DFT results

Within r2SCAN+rVV10, Ge$_2$MoO$_7$ (Cmmm, No. 65) is found to have a ΔE$_f$ of -1.77 eV atom⁻¹.
Nb5Fe4Pd (C2/m) was studied in r²SCAN, where its ΔE$_f$ equals -0.03 eV atom⁻¹.
PdGeAs$_2$ (Pmc2$_1$, No. 26) was studied in r2SCAN+rVV10, where its ΔE$_f$ equals -0.25 eV atom⁻¹.
TiGe$_3$ (P2$_1$/m, No. 11) was studied in r²SCAN, where its ΔE$_f$ equals -0.24 eV atom⁻¹.
Within r²SCAN, Zn$_3$O$_2$ (Pmc2$_1$, No. 26) is found to have a ΔE$_f$ of -1.28 eV atom⁻¹.
Within r2SCAN+rVV10, BiZnNa (Pnma, No. 62) is found to have a ΔE$_f$ of -0.27 eV atom⁻¹.
GaGe$_3$N$_5$ (P6$_3$/m, No. 176) was studied in r²SCAN, where its ΔE$_f$ equals -0.19 eV atom⁻¹.
Mo2Fe2GeSi (Pmc21) was studied in r²SCAN, where its ΔE$_f$ equals -0.16 eV atom⁻¹.
Within r²SCAN, InMg$_2$CuTe$_4$ (I$\bar{4}$2m, No. 121) is found to have a ΔE$_f$ of -0.69 eV atom⁻¹.
MoN (P6$_3$/mmc, No. 194) was studied in r²SCAN, where its ΔE$_f$ equals -0.29 eV atom⁻¹. When MoN (phase not stated) is measured, the formation enthalpy is -17 kcal/mol.
CrInZn$_2$S$_5$ (P3m1, No. 156) was studied in r2SCAN+rVV10, where its ΔE$_f$ equals -0.91 eV atom⁻¹.
Within r2SCAN+rVV10, Sc2(SeO3)3 (R3m) is found to have a ΔE$_f$ of -1.85 eV atom⁻¹. Experiment gives Sc2(SeO3)3 (amorphous) a formation enthalpy of -660.91 kcal/mol (298 K, solution calorimetry).
Within r²SCAN, BiGdO$_3$ (R$\bar{3}$, No. 148) is found to have a ΔE$_f$ of -2.45 eV atom⁻¹.
Fe$_3$B$_2$ (P4/mbm, No. 127) was studied in r²SCAN, where its ΔE$_f$ equals -0.25 eV atom⁻¹.
Within r2SCAN+rVV10, AlGaNi$_2$S$_5$ (C2/m, No. 12) is found to have a ΔE$_f$ of -0.77 eV atom⁻¹.
Nb$_3$YO$_6$ (P1, No. 1) was studied in r²SCAN, where its ΔE$_f$ equals -2.83 eV atom⁻¹.